{"compound": "Ti2VSi2Ge", "space_group": "Cmmm", "system": "(010) surface, 4.3 Å film", "method": "hybrid DFT (HSE06)", "calculated VBM–CBM gap [eV]": 0.00}